Calculated properties

With HSE06, we obtain for W2Ta in Cmcm, No. 63 a calculated E_gap of 0.00 eV.
Calculations on TiZrHfS6 in P312, No. 149 with LDA yield a ΔE_f of -1.60 eV atom⁻¹.
With PET-OMAD-S (machine-learned potential), we obtain for AlGa5As4N2 in P3m1, No. 156 an elastic tensor component C44 of 35.14 GPa, a Poisson's ratio ν_H in the Hill approximation of 0.315, a theoretical Vickers hardness (H_v, empirical model) of 5.267 GPa, a longitudinal sound speed in the polycrystalline material of 4.981 km/s, a transverse wave speed c_T in a polycrystalline solid of 2.587 km/s and an elastic-constant Debye temperature T_D of 324.9 K.
With rSCAN, we obtain for TaNiGe in Pnma (remark: doubtful: it includes the strain energy of another functional's geometry) a ΔE_f of -0.45 eV atom⁻¹.
Calculations on YCaB2O6 in R-3, No. 148 with rMS-RPBEl yield a volume per atom of 12.9 A^3/atom.
With rVV10, we obtain for VNbTa2S8 in Pmm2, No. 25 (remark: doubtful) a magnetic moment of 0.15 Bohr magnetons per atom.
With PBEsol, we obtain for In2Ga2P3Bi in Cmm2, No. 35 a bulk modulus K of 61 GPa.
With PBEsol, we obtain for MgLiNaS2 in I-4m2, No. 119 a calculated smallest direct gap of 2.750 eV.